Computed values

Crystal & Space group & Case & Functional & Computed band gap [eV] \\
\hline
In2AlN3 & No. 164 & at 9 GPa & DFT-PBEsol & 1.49 \\
Li3Ag & No. 65 & - & DFT-PBEsol & 0.00 \\